{"compound": "Ca2BiSb", "space_group": "R3m", "system": "(11-20) face, film 7.3 angstroms in thickness", "method": "r2SCAN+SOC", "electron affinity (EA) [eV]": 3.66}
{"compound": "K2MnCl4Br2", "space_group": "I4/mmm", "system": "(101) face, film 17.0 angstroms in thickness", "method": "DFT (PBEsol)", "electron affinity (EA) [eV]": 5.39}
{"compound": "Ti3TaSn2", "space_group": "P-3m1", "method": "rVV10", "remark": "doubtful: it includes the strain energy of another functional's geometry", "formation energy [eV atom⁻¹]": -0.21}
{"compound": "LaPtRhGe2", "space_group": "P4/nmm", "method": "r2SCAN+SOC", "average DOS within approximately ±0.2 eV of the Fermi level [states/eV per atom]": 0.409}
{"compound": "InMnGaF6", "space_group": "P312", "system": "neutral H interstitial, 27 atoms per supercell, pure elements as reference", "method": "DFT (PBEsol)", "formation energy [eV]": 1.69}
{"compound": "TiWMn4", "space_group": "F-43m", "system": "substitutional Mg impurity at the Ti site, 1 in every 4 substituted", "method": "BLYP", "average DOS within approximately ±0.4 eV of the Fermi level [states/eV per atom]": 1.370}
{"compound": "CaMnNiP2", "space_group": "I-4m2", "system": "neutral Ca vacancy defect, calculated in a cell of 25 atoms", "method": "hybrid DFT (HSE06)", "average DOS within approximately ±0.4 eV of the Fermi level [states/eV per atom]": 0.258}
{"compound": "Hf6Fe5Ni", "space_group": "Immm", "system": "neutral Fe vacancy defect (site 2 of 3), 24 atoms per supercell, pure elements as reference", "method": "DFT (r2SCAN)", "formation energy [eV]": 0.69}